Computed values

According to r2SCAN+rVV10, HfS2 (No. 164) (1T polytype, shearing of (0001) planes in the [-1100] direction, other stresses allowed to relax) (remark: the indices depend on the axes' setting, which may be turned 180° about c from the usual one) has a true shear stress τ at γ = 1.4% of 0.15 GPa, a true shear stress τ at γ = 3.5% of 0.38 GPa, a true shear stress τ at γ = 7% of 0.72 GPa, a true shear stress τ at γ = 10.5% of 0.90 GPa, a true shear stress τ at γ = 12.2% of 0.91 GPa and a true shear stress τ at γ = 14% of 0.90 GPa.

According to PBEsol on r2SCAN geometries, a Bi atom occupying a Sc lattice site in Al3Sc (No. 221) (remark: not checked against measurements) has a solution energy of Bi relative to bulk Bi and bulk Sc of 4.58 eV.

At the DD-PBE0 on HSE06 geometries level, a N atom occupying an O lattice site complexed with an Ag atom occupying a Zn lattice site in ZnO (charge 0, spin 1, about C1 symmetry, nucleus: Ag with 1 N at 2.02 Å and 3 O at 2.15 to 2.25 Å, part of the defect, 2.02 Å from the atom with the most spin) (remark: the ground state is unsure) shows an atomic spin population (Voronoi partitioning) of 0.439 electrons.

According to ωB97M-V/SMD//B3LYP-D4, the Ta-N bond-breaking reaction in wet etching of an oxidized tantalum nitride surface (modeled as the cluster TaO(OH)2-NHTaO(OH)2) by aqueous HF2⁻ (pathway with the entering group first bound to the metal, at 1 M etchant with 3 more explicit waters) (remark: this method missed its lab check; includes the metal's uptake of water; the metal may hold too few waters; forms with a further bridge, which can be much lower, were left out) has a Gibbs energy of activation Δ‡G for TS1 measured from the isolated reactants (formation of the Ta-F bond, 25 °C) of -96.3 kJ/mol, a ΔG(INT1) at 25 °C relative to separated reactants (scissile bond intact, incoming non-water ligand coordinated to the metal) of -159.8 kJ/mol, a ΔG(TS2, Ta–F formation + H transfer) vs. separated reactants at 25 °C of -121.9 kJ/mol, a free energy of intermediate 2, with the bond unbroken and a new non-aqua ligand on the metal centre, relative to the isolated reactants at 25 °C of -186.0 kJ/mol and a G_rel of the 3rd TS (Ta-N bond-breaking step, T = 25 °C, zero at isolated reactants) of -140.1 kJ/mol.